DFT results

B3LYP-D4/C-PCM run on first transition state in the aqueous cleavage of the Si-O bond of SiF3-OAs(OH)2 (a cluster model of arsenic-doped oxide) by F⁻, 3 further explicit waters, etchant at 1 mol/L, associative path; at this point: Si-F forms finished: internuclear distance of the scissile Si–O bond to the leaving group = 1.579 angstrom, magnitude of the imaginary vibrational frequency = 73 cm^-1, length of the forming Si–F bond = 2.609 angstrom, angle between the forming bond and the leaving-group bond = 83 degrees